DFT results

- Cs2SnBrF5 (space group I4mm), (213) surface: r²SCAN+rVV10 surface energy σ 0.17 J/m^2
- Y$_{2}$HgO$_{4}$ (yttrium mercury oxide) (space group P$\bar{3}$m1), substitutional calcium on the yttrium site ($\mathrm{Ca_{Y}}$): r²SCAN, against HSE06's band edges depth of the impurity acceptor level above the top of the valence band 1.23 eV, ionization energy of the deepest defect level, measured from the nearer band edge 1.23 eV
- Li2TlCl3 (space group Immm), (010) surface: r²SCAN+rVV10 ionization energy 6.60 eV
- C15 LaPt2 (space group Fd-3m): r2SCAN volumetric mass density 14.71 g/cc, energy above the convex hull of competing phases 12 meV per atom, atomisation energy per atom 6.24 eV atom⁻¹, DOS at E$_{F}$ 0.30 per eV per atom